Calculated properties

[HSE12s] Pd5V3 in No. 65: density of states within about 0.4 eV of the Fermi energy = 0.712 states/eV per atom
[PBEsol] CoInNiSb in No. 51, neutral indium monovacancy, supercell of 32 atoms: density of states within about 0.4 eV of the Fermi energy = 0.747 states/eV per atom, spin polarization near the Fermi level = -31.61 %, net μ_spin per cell = 6.303 Bohr magnetons, maximum atom-resolved spin moment = 1.035 Bohr magnetons
[LDA] AuCu2Mg in No. 139, palladium on the gold site, 20% Pd doping: density of states within about 0.4 eV of the Fermi energy = 0.304 states/eV per atom
[PBEsol] Ge2IrNiSi2 in No. 166, aluminum on the germanium site, 1/8 substitution: density of states within about 0.4 eV of the Fermi energy = 0.303 states/eV per atom
[PBEsol] VIr3 in Pm-3m, Ag substituting for V, 1 in 8: density of states within about 0.4 eV of the Fermi energy = 0.697 states/eV per atom
[r2SCAN+SOC] CuZnAs in F-43m, Ga substituting for Zn, 1 in 8: density of states within about 0.4 eV of the Fermi energy = 0.224 states/eV per atom
[HSE06] Nb8RhCo2Sb4 in I-42m, neutral Co vacancy, 30-atom cell: density of states within about 0.4 eV of the Fermi energy = 0.527 states/eV per atom
[PBEsol] Ca5Sb3 in No. 193, indium on the antimony site, 1/12 substitution: density of states within about 0.4 eV of the Fermi energy = 0.344 states/eV per atom
[r²SCAN] InGaS2 in I4/mcm, Si substituting for Ga, 1 in 8: density of states within about 0.4 eV of the Fermi energy = 0.048 states/eV per atom
[HISS] Cu3Ge4La2Pd in No. 115, neutral copper monovacancy (5-fold site), supercell of 30 atoms: density of states within about 0.4 eV of the Fermi energy = 0.347 states/eV per atom
[r2SCAN+SOC] BaZn2Bi2 in P-3m1, In substituting for Zn, 1 in 12: density of states within about 0.4 eV of the Fermi energy = 0.183 states/eV per atom
[HSE06] Mo4TaW2 in No. 107, neutral tungsten monovacancy (8-fold site), supercell of 35 atoms: density of states within about 0.4 eV of the Fermi energy = 0.460 states/eV per atom